WMnFeAl in F-43m, No. 216, +2% equibiaxial strain in (001), other strain components zero / SevenNet-0 (machine-learned potential) / min. optical phonon freq. at Γ (imag. as negative) 126.6 cm-1
SbPTeSe2 in Cm, No. 8 / DFT (LDA) (remark: doubtful: the gap is so narrow that the bands may be crossed or inverted) / calculated band gap 0.08 eV